| formula | case | functional | remark | Arrhenius activation energy of the reaction from the adsorbed state (250 °C) [eV] | log10 of the prefactor of the reaction from the adsorbed state in s⁻¹ (250 °C) | log10 of the rate constant of the reaction from the adsorbed state in s⁻¹ (250 °C) | log10 of the reverse rate constant in s⁻¹ (250 °C) | log10 of the reaction probability per collision (250 °C) |
|---|---|---|---|---|---|---|---|---|
| methylated a-SiO$_2$ slab modeling SiOCH, bearing 2.8 Si-CH$_3$ groups and 1.4 OH groups per nm² | reaction OH* + EtSH → SEt* + H2O (EtSH = ethanethiol), 1.45 nm² surface unit cell, gas-phase pressure of 10 Pa | transition-state theory on r²SCAN+rVV10 | this method missed its lab check on sticking probabilities; one patch of a glass that a learned potential made; the slab may have a lower form; with estimated vibrations | 1.59 | 11.5 | -3.9 | 3.8 | -15.0 |